Crystal  Symmetry  Case  Method  Result
tetragonal AgAsSe₃  #139  -  r2SCAN+rVV10  formation enthalpy 0.02 eV per atom
tetragonal Ni-Pd-Cu-Au compound NiPd₂CuAu₄  #123  (1 1 1) surface plane  PBEsol  surface energy γ 1.49 J/m²
tetragonal Ti₂SiO₆  #82  -  r2SCAN  calculated minimum direct band gap 2.70 eV
orthorhombic HfAsTe  #71  (0 0 1) surface plane  r2SCAN+rVV10  surface energy γ 0.59 J/m²
monoclinic Li₅Mn₂P₃O₆  #3  -  HSE06  calculated minimum direct band gap 1.34 eV; density 2.76 g/cm3; decomposition energy ΔE_d (compound minus competing phases) 57 meV/atom
triclinic bismuth vanadium oxide (BiV₅O₁₀)  #1  -  r2SCAN+U  maximum on-site magnetic moment 1.40 μ_B; net magnetization 0.45 T; energy advantage of parallel spin alignment over the best alternative arrangement 4 meV per magnetic atom
tetragonal Mn-Fe-Al compound MnFeAl  #107  (1 0 5) surface plane  r2SCAN  surface energy γ 1.86 J/m²
rhombohedral B₆P (boron subphosphide)  #166  (10-11) surface plane  r2SCAN  IP 6.06 eV
trigonal Cu₅AlO₃S  #164  -  r2SCAN+rVV10  mean atomic volume 12.6 Å³ per atom
tetragonal Au₂SbI  #129  no spin  r2SCAN+rVV10  formation enthalpy 0.19 eV per atom
orthorhombic Co-Pd compound CoPd  #63  (0 1 0) surface plane  r2SCAN  workfunction 4.54 eV
CuInO(AsO4)  P-1  -  r2SCAN+rVV10  formation enthalpy -1.42 eV per atom